Simulation summary

Calculations on a Si atom (bonded to 2 Cl, and to 3 Mo of the surface) of intact adsorbed SiCl2 on adsorbate-free Mo (110) facet (θ = 0.89 nm⁻²) with PBEsol ΔSCF on r²SCAN+rVV10 geometries (remark: not checked against measurements; at best metastable, as a reacted form is lower) yield a core-level Si 2p3/2 binding-energy shift (relative to Si bonded to 2 Cl in gaseous SiCl2, after adding the adsorbate-free surface's work function) of -4.31 eV.

With LAK on r²SCAN geometries, we obtain for an In atom (bonded to 6 O at 2.11 to 2.27 Å) (the higher in coupling of 2 such) in amorphous In-Zn oxide (In:Zn = 1:2) (defect-free, quenched sample 3) (remark: such values missed their lab check, which had only other elements; a learned potential made the glass) a quadrupole coupling C_Q of ¹¹⁵In of 181 MHz.

Calculations on SiHCl3 adsorbed on Si0.5Ge0.5(100) terminated by OH at every dimer Si and H at every dimer Ge, on alternating sides of the row (adsorbed as the whole molecule, 0.82 per square nanometre) with r²SCAN+rVV10 (remark: not checked against measurements; one random arrangement of the alloy; at best metastable, as a reacted form is lower in r2SCAN+rVV10) yield an adsorption energy (negative if bound) of -0.46 eV.

With harmonic transition-state theory on rev-vdW-DF2, we obtain for the reaction Ti(N(CH3)2)2Cl2* → Ti(CH3NCH2)(N(CH3)2)Cl2* + H* on Si-terminated C54-TiSi2(111) precovered with 7.3 CH3 per nm² (in-plane cell area 1.36 nm²) (remark: this method missed its lab check on clean surfaces' barriers; the layer has a lower arrangement that the search missed; the surface itself rearranges; counts from the reactant's rearranged layer; may include a further rebuilding of the surface; may be too fast, as any rise to the separated fragments isn't counted) a log10 of the reaction probability per collision from the gas (300 °C, if the layer doesn't block it) of -14.4.